DFT results

SrAcVO4 [I4mm, no. 107] by r²SCAN+U → average Bader charge of Sr 1.58 e, average Bader charge of Ac 2.21 e, average Bader charge of V 1.91 e, average Bader charge of O -1.43 e